First-principles data

According to HSE06 (VASP), O<sub>2</sub> on O-covered Ta(110) (θ<sub>O</sub> = 3/4 ML) has an O<sub>2</sub> dissociation barrier of 0.10 eV, an energy of dissociative adsorption of O<sub>2</sub> of -7.61 eV and a work function before O<sub>2</sub> adsorption of 5.35 eV.
At the r2SCAN (our DFT code, free layers: 2, k points: 12, layers: 4) level, the O<sub>2</sub>/Ru(0001) system at 1/2 ML O precoverage and +2% applied strain shows an O<sub>2</sub> dissociation barrier of 0.00 eV, an energy of dissociative adsorption of O<sub>2</sub> of -4.08 eV and a work function before O<sub>2</sub> adsorption of 5.81 eV.